{"compound": "cubic sodium tetraselenoantimonate", "method": "r²SCAN", "static permittivity": 15}
{"compound": "SrCa(O2)2", "space_group": "P2/c, no. 13", "method": "HSE06", "static permittivity": 9}
{"compound": "LuCuTeSe", "space_group": "P3m1", "method": "r²SCAN", "static permittivity": 17}
{"compound": "LiCaLaCl6", "space_group": "P3, no. 143", "method": "r2SCAN+rVV10", "static permittivity": 13}
{"compound": "Mg7H12F2", "space_group": "Cm", "method": "HSE06", "static permittivity": 5}
{"compound": "LaZnAsTe", "space_group": "R3m, no. 160", "method": "r2SCAN+rVV10", "static permittivity": 26}
{"compound": "Ba5O4(O2)", "space_group": "I4mm", "method": "r²SCAN", "static permittivity": 25}
{"compound": "LiPH2S2", "space_group": "C2/m, no. 12", "method": "r2SCAN+D4", "static permittivity": 5}
{"compound": "gallium(III) arsenide", "method": "r²SCAN", "static permittivity": 14, "expt.": "static permittivity = 12.9 (zincblende, 300 K)"}
{"compound": "lutetium oxide iodide", "space_group": "Pmmn, no. 59", "method": "r2SCAN+D4", "static permittivity": 8}
{"compound": "Nowotny–Juza LiCdP", "method": "HSE06", "static permittivity": 16}
{"compound": "arsenopyrite-type FeSbS", "method": "r²SCAN", "static permittivity": 34}